formula & space group & method & AFQMC equilibrium volume [A^3/atom] & relative change in cell volume on going from DFT to auxiliary-field QMC [%] & AFQMC bulk modulus [GPa] \\
\hline
trigonal actinium magnesium silver antimonide AcMgAgSb2 & #156 & AFQMC on the volume (with the RPA's size correction) & 29.43 & -0.7 & 57 \\
rhombohedral sodium silver scandium selenide NaAgSc2Se4 & #166 & AFQMC on the volume (with the RPA's size correction) & 22.19 & -1.4 & 59 \\